First-principles data

compound; space group; system; theory; result
SnGaNa; P-6m2; -; r2SCAN with spin-orbit coupling; signed inversion gap at the r2SCAN level (positive if normal, negative if inverted) -0.62 eV
Li9Nb3Cd2; P4/mmm; (001) surface, another cut; DFT (PBEsol); surface energy γ 0.51 J m-2
YRbO2; R-3m; -; DFT (r2SCAN); magnetic moment 0.00 Bohr magnetons per atom
Ti2N2IBr; Pmmn; -; r2SCAN+D4; cell volume per atom 19.7 Å³ per atom
HgCN2; P21/c; -; r2SCAN+D4; static dielectric constant κ 11.0
RbVCl6; F-43m; -; r2SCAN+rVV10; magnetic moment 0.00 Bohr magnetons per atom
MoO3·H2O; P-1; -; r2SCAN+D4; computed bandgap 3.52 eV
Nb2Zr3Si3N; P63/mcm; -; DFT (r2SCAN); cell volume per atom 15.8 Å³ per atom